First-principles data

Eu4Sb2O (I4/mmm); r2SCAN+rVV10; magnetisation: 1.67 T; spin polarisation at Fermi level: 99 %
BaLaCoO4 (Cm); r2SCAN+U; magnetisation: 0.24 T; spin polarisation at Fermi level: 100 %
AlFeNb (Amm2); r²SCAN; magnetisation: 0.26 T; spin polarisation at Fermi level: 25 %
TaCe3O6Br3 (P63/m); r2SCAN+U; magnetisation: 0.11 T; spin polarisation at Fermi level: 100 %